First-principles data

| Crystal | Space group | Method | Hole-band spin splitting [meV] | VB spin-splitting coefficient α [eV Å] | Spin-orbit-induced spin splitting in the conduction band [meV] | Conduction-band spin-splitting coefficient α [eV Å] |
|---|---|---|---|---|---|---|
| K4V2S7 | C2/m | r2SCAN + SOC | 0.00 | 0.00 | 0.00 | 0.00 |